Within DFT-PBEsol, K substituting for Rb in RbFe2As2 (I4/mmm) (1 in 5) is found to have a density of states within about 0.4 eV of the Fermi level of 0.779 states/eV per atom, a spin polarisation near the Fermi level of -54.35 %, a net spin moment of the cell of 7.029 μB and a largest spin moment on one atom of 1.196 μB. The neutral V_Re defect in ReRu3 (#194) (24-atom cell) was studied in DFT-r2SCAN, where its density of states within about 0.4 eV of the Fermi level equals 0.850 states/eV per atom.